Sn4C2TeSe [P-6m2] by HSE06 hybrid DFT => formation enthalpy 0.71 eV per atom
Co7Mn [P-6m2] by PBEsol+DMFT => maximum PM-phase persistent d-shell moment 1.549 μB, largest equal-time local magnetic moment of any d shell 2.537 μB, quasiparticle mass renormalisation 2.000